Calculated properties

| Compound | Symmetry | Case | Method | Strain energy [meV per atom] | Uniaxial normal stress (compression negative) [GPa] |
|---|---|---|---|---|---|
| cubic boron nitride | - | -1.2% [001] uniaxial strain | non-SCC DFTB (tight binding) | 1.797 | -7.585 |
| Cd3HgTe4 | R3m | +2.25% uniaxial strain along [1-100], other dimensions held | PBEsol+D3(BJ) | 3.705 | 1.540 |